{"compound": "a-Al0.79B0.21O1.5", "method": "r2SCAN+rVV10", "remark": "a learned potential made the glass", "average Born dynamical charge of aluminum [e]": 2.78, "average Born dynamical charge of boron [e]": 2.23, "average Born dynamical charge of oxygen [e]": -1.78}
{"compound": "amorphous As28Sb6Te52Se14", "method": "r2SCAN+rVV10", "remark": "a learned potential made the glass", "density [g/cc]": 5.257, "elastic modulus (E) [GPa]": 17.467, "mean coordination": 2.397, "mean bond length ⟨d⟩ [Å]": 2.660, "ΔE_form [eV/atom]": 0.068}
{"compound": "amorphous Sb37Ge6Te57", "method": "r2SCAN with HSE06's shift", "remark": "a learned potential made the glass", "real part of the refractive index at 1550 nm": 4.982}
{"compound": "a-B0.57Si0.43O1.715", "method": "r2SCAN+rVV10", "remark": "a learned potential made the glass", "longitudinal speed of sound [km s⁻¹]": 4.64, "shear wave velocity [km s⁻¹]": 2.75}